PET-OMAD-S (machine-learned potential) run on SnCdSe2 (tin cadmium selenide) in P4/mmm, +1.2% uniaxial strain parallel to [001] finished: elastic strain energy = 1.081 meV per atom, uniaxial stress σ (positive in tension) = 1.203 GPa
rev-vdW-DF2 run on ScB2N3 in P3m1 finished: volume = 9.2 Å^3/atom